Q: What does PET-OMAD-S (machine-learned potential) give for Hf₂N₆ScZr₃ (C2/m)?
A: The V/N is 11.5 Å³ per atom.

Q: What does TM give for BiGaO₆Te (P312)?
A: The reciprocal of the direction-averaged inverse hole effective mass is 0.604 m_0.

Q: What does r2SCAN+rVV10 give for a 2D sheet of manganese disulfide (P6₃mc) (1L nanosheet)?
A: The cleavage energy E_cl is 0.32 J/m².

Task: estimate the DFT (PBEsol) result for the neutral Ga vacancy (site 2 of 2) in Ga₂HgS₂Se₂ (C2) (relative to the pure elements, supercell of 35 atoms).
Answer: E_form 3.53 eV

Q: What does hybrid DFT (HSE06) give for the neutral C vacancy (next to 3 Nb and 3 Ta) in ordered Ta₁.₂₅Nb₀.₇₅C (Cm) (simulation box of 36 atoms)?
A: The electronic density of states near the Fermi level (within about 0.4 eV) is 0.288 states/eV per atom.

Q: What does DFT (PBEsol) give for a (100)-oriented IrTa₄ surface (I4/m) (film thickness 3.6 Å)?
A: The work function Φ is 3.95 eV.

Q: What does GAM give for a (010)-oriented ordered In₀.₇₅Ga₀.₂₅P₀.₂₅Sb₀.₇₅ surface (Cm) (film thickness 6.6 Å)?
A: The IP is 4.72 eV.

Q: What does DFT (PBEsol) give for the (100) surface of Au4InSi (P-1) (4.5 Å film)?
A: The surface energy is 0.79 J/m².

Task: estimate the DFT (r2SCAN) result for Ag₅Cu₂ (I4/mmm).
Answer: electronic density of states near the Fermi level (within about 0.4 eV) 0.270 states/eV per atom

Task: estimate the DFT (PBEsol) result for a (11-20)-oriented S₃SnSr surface (R-3) (film thickness 13.6 Å).
Answer: EA 4.58 eV

Task: estimate the MACE-MPA-0 (machine-learned potential) result for the (010) surface of SrY2Ni4Ga2 (C2/m) (8.1 Å film).
Answer: surface energy 1.17 J/m²

Q: What does DFT (r2SCAN) give for a neutral Nb-on-Mo antisite in Nb6MoSn (Pm-3) (32-atom cell)?
A: The electronic density of states near the Fermi level (within about 0.4 eV) is 0.720 states/eV per atom.

Task: estimate the vdW-DF result for H₂Hf₂I₂SeTe (Pm) (remark: doubtful: it includes the strain energy of another functional's geometry).
Answer: ΔE_mix vs. R3m HfTeHI and R3m HfSeHI 0.918 meV per atom

Task: estimate the DFT (PBEsol) result for the (100) surface of CsLiCdTe2 (I-4m2) (6.9 Å film).
Answer: IP 4.32 eV

Q: What does DFT (r2SCAN) give for a (100)-oriented slab of AuLaPtSi₂ (~11 Å thick, indexed on the ordered crystal's axes, outermost Au replaced by Pd)?
A: The electronic density of states near the Fermi level (within about 0.2 eV) is 0.485 states/eV per atom.

Task: estimate the HISS result for a (101)-oriented Ag₄MgPd₅ surface (P4/mmm) (film thickness 9.3 Å).
Answer: work function Φ 4.40 eV

Task: estimate the hybrid DFT (HSE06) result for CaP₃Rh₄ (P4/mmm).
Answer: electronic density of states near the Fermi level (within about 0.4 eV) 0.260 states/eV per atom

Task: estimate the PET-OMat-S (machine-learned potential) result for a Si-on-Ga substitution (site 2 of 3) in AgGa₄Ge₃Sr₂ (C222) (substitution level 1/12).
Answer: substitutional energy 0.66 eV

Q: What does DFT (PBEsol) give for Ga₅Mg₂ (I4/mmm)?
A: The length of lattice vector a is 8.527 angstrom and the unit-cell edge length c is 7.103 angstrom.
In the lab, Ga5Mg2 (I4/mmm) shows a = 8.627, c = 7.111 Å (Ga5Mg2 type, tI28).

Task: estimate the PET-OMAD-S (machine-learned potential) result for ordered ZrAgSi₁.₂₅Ge₀.₇₅ (I-42m).
Answer: V/N 16.9 Å³ per atom

Q: What does HSE06@PBE give for a (010)-oriented Al₂As₂GaP surface (Imm2) (film thickness 17.8 Å)?
A: The calculated lowest direct bandgap is 2.269 eV.

Q: What does PET-OMAD-S (machine-learned potential) give for a C-on-Ge substitution (site 4 of 4) in Ge₂SnTe₃ (Cm) (substitution level 1/12)?
A: The substitutional energy is 4.27 eV.

Task: estimate the r2SCAN-L result for Pd₂V₃ (I4/mmm).
Answer: electronic density of states near the Fermi level (within about 0.4 eV) 0.911 states/eV per atom

Q: What does optB88-vdW give for ordered Ba₀.₂Sr₀.₈O (C2/m)?
A: The calculated largest E_g near the Fermi energy is 2.970 eV and the calculated energy gap between occupied and unoccupied states is 2.970 eV.